DFT results

Calculations on a 2D sheet of W2S3Se (in-plane strain: +0.75%, biaxial) with GFN1-xTB (tight binding) yield an energy relative to the unstrained cell of 1.406 meV/atom and a mean in-plane stress, positive in tension of 0.982 N/m.
Calculations on CaLaSn6 [P4/mmm] (+2% biaxial strain in the (110) plane) with PET-OMAD-S (machine-learned potential) yield an energy relative to the unstrained cell of 5.549 meV/atom and a mean in-plane stress, positive in tension of 1.674 GPa.
With rigid-ion Morse (force field), we obtain for CaZrO3 [Cm] ((010)-plane biaxial strain: -2.4%, cell clamped out of plane) an energy relative to the unstrained cell of 13.71 meV/atom and a mean in-plane stress, positive in tension of -7.404 GPa.
Calculations on ScInO3 [R3c] (ε_biax = +2.4% in the (0001) plane) with GGA-PBEsol (remark: doubtful) yield an energy relative to the unstrained cell of 13.63 meV/atom.
Calculations on a 2D sheet of AlIn4GaTe3Se3 (in-plane strain: +0.75%, biaxial) with PET-OMat-S (machine-learned potential) yield an energy relative to the unstrained cell of 0.827 meV/atom and a mean in-plane stress, positive in tension of 0.465 N/m.
With PET-OMAD-S (machine-learned potential), we obtain for Nb2Mo2Se5S [Pm] (ε_biax = +1.6% in the (001) plane) an energy relative to the unstrained cell of 3.813 meV/atom and a mean in-plane stress, positive in tension of 2.055 GPa.
Calculations on HfTi2C3 [C2/m] (+2% uniaxial strain along [100]) with PET-MAD-S 1.6 (machine-learned potential) yield an energy relative to the unstrained cell of 5.386 meV/atom and a uniaxial stress, positive in tension of 7.926 GPa.
Calculations on HfO2 [P42/nmc] (+1.5% uniaxial strain along [100]) with PET-OMAD-S (machine-learned potential) yield an energy relative to the unstrained cell of 1.792 meV/atom and a uniaxial stress, positive in tension of 3.566 GPa.
With MACE-MPA-0 (machine-learned potential), we obtain for AuZn2Ga2 [Ccc2] (ε_biax = -1% in the (010) plane) (remark: doubtful: it relaxed to a cell whose proportions differ from the given one's by over 8%) an energy relative to the unstrained cell of 0.844 meV/atom and a mean in-plane stress, positive in tension of -0.753 GPa.
With CHGNet 0.3.0 (machine-learned potential), we obtain for In2GaAl2As5 [R3m] (ε_biax = -3% in the (11-20) plane) an energy relative to the unstrained cell of 6.133 meV/atom and a mean in-plane stress, positive in tension of -1.274 GPa.
Calculations on β-Sn [I41/amd] (ε_biax = -1% in the (001) plane) with PET-MAD-S 1.6 (machine-learned potential) yield an energy relative to the unstrained cell of 1.791 meV/atom and a mean in-plane stress, positive in tension of -1.061 GPa.
With PBEsol+D3, we obtain for Rb4KNaAu2O2 [P4/mmm] (-1.5% biaxial strain in the (001) plane) an energy relative to the unstrained cell of 2.267 meV/atom and a mean in-plane stress, positive in tension of -0.899 GPa.